Calculations on Mg14Si5O24 in #55 ((001) biaxial strain, ε∥ = +2%, ε⊥ = 0) with r²SCAN yield an E_strained − E_unstrained of 9.152 meV atom⁻¹ and a ⟨σ∥⟩ (tension positive) of 7.187 GPa. Calculations on Cu2CdGeTe4 in #121 (+3% [110]/[001] shear strain) with GGA-PBEsol yield an E_strained − E_unstrained of 2.170 meV atom⁻¹ and a shearing stress of 0.848 GPa. With PET-OMAD-S (machine-learned potential), we obtain for Hf3Ti3CoSeS in #174 (-0.8% biaxial strain parallel to (0001)) an E_strained − E_unstrained of 1.059 meV atom⁻¹ and a ⟨σ∥⟩ (tension positive) of -1.286 GPa. Calculations on Ga7AlTe2Se6 in #156 (uniaxial strain ∥ [1-100]: +2%, transverse dimensions constant) with PET-MAD-S 1.6+D3(BJ) (machine-learned potential) yield an E_strained − E_unstrained of 2.846 meV atom⁻¹ and a uniaxial tensile stress (negative in compression) of 1.738 GPa. With r²SCAN, we obtain for Sr2Bi2O2Se3 in #12 (+1.5% biaxial strain parallel to (001)) an E_strained − E_unstrained of 2.913 meV atom⁻¹ and a ⟨σ∥⟩ (tension positive) of 1.306 GPa. With GGA-PBEsol, we obtain for In2Al4P3Sb3 in P3m1 (-3% biaxial strain in the (0001) plane) an E_strained − E_unstrained of 19.42 meV atom⁻¹ and a ⟨σ∥⟩ (tension positive) of -3.976 GPa. With r²SCAN, we obtain for MnPt3 in #123 (+2.4% biaxial strain parallel to (001)) (remark: doubtful) an E_strained − E_unstrained of 14.33 meV atom⁻¹. With PET-OMAD-S (machine-learned potential), we obtain for Ga2Al4N3P3 in #8 (+2% biaxial strain parallel to (100)) an E_strained − E_unstrained of 7.992 meV atom⁻¹ and a ⟨σ∥⟩ (tension positive) of 4.261 GPa. With PET-OMat-S (machine-learned potential), we obtain for Ti5Co4Al in #123 (-2% biaxial strain parallel to (110)) an E_strained − E_unstrained of 7.963 meV atom⁻¹ and a ⟨σ∥⟩ (tension positive) of -4.732 GPa. Calculations on TiMoAs2 in Pmc21 (-1% uniaxial strain along [001]) with PET-OMat-S (machine-learned potential) yield an E_strained − E_unstrained of 0.845 meV atom⁻¹ and a uniaxial tensile stress (negative in compression) of -1.640 GPa. With GGA-PBEsol, we obtain for alpha-PbO2 in Pbcn (-1.6% uniaxial strain along [001]) an E_strained − E_unstrained of 1.559 meV atom⁻¹ and a uniaxial tensile stress (negative in compression) of -2.001 GPa. With GGA-PBEsol, we obtain for In3Al2P2N2As in #6 (ε_[001] = +2%, uniaxial) an E_strained − E_unstrained of 3.005 meV atom⁻¹ and a uniaxial tensile stress (negative in compression) of 2.552 GPa. Calculations on CsCl-type CoSi in Pm-3m (-1.5% biaxial strain in the (001) plane) with MACE-MPA-0 (machine-learned potential) yield an E_strained − E_unstrained of 1.682 meV atom⁻¹ and a ⟨σ∥⟩ (tension positive) of -1.542 GPa. Calculations on cubic BaZrO3 in Pm-3m (-1% biaxial strain in the (110) plane) with TM yield an E_strained − E_unstrained of 3.282 meV atom⁻¹ and a ⟨σ∥⟩ (tension positive) of -3.324 GPa. Calculations on PtCu3 in Pm-3m (+1% biaxial strain in the (110) plane) with PET-MAD-S 1.6 (machine-learned potential) yield an E_strained − E_unstrained of 2.375 meV atom⁻¹ and a ⟨σ∥⟩ (tension positive) of 3.025 GPa. With GGA-PBEsol, we obtain for LiLa2NbO6 in P21/c (+2.4% biaxial strain in the (001) plane, other dimensions held) an E_strained − E_unstrained of 9.796 meV atom⁻¹ and a ⟨σ∥⟩ (tension positive) of 5.000 GPa.